According to HISS, O vacancy in amorphous In–Zn–O with a cation ratio In:Zn of 2:1 (remark: a learned potential made the glass; not checked against measurements; some of its traps are shallow in r2SCAN, and may ionise in a larger cell; leaves out sites that trap nothing; at some sites another trap is over 1 eV lower) has a standard deviation over sites of the transition level (+2/0) of 0.33 eV and a standard deviation over sites of the transition level (+2/0, after any downhill hop at each charge) of 0.32 eV. At the HISS level, amorphous tin zinc oxide (Sn:Zn = 2:1 in atomic ratio) with interstitial hydrogen (remark: a learned potential made the glass; not checked against measurements) shows a standard deviation over sites of the transition level (+1/-1, counting only the hydride at -1) of 0.24 eV.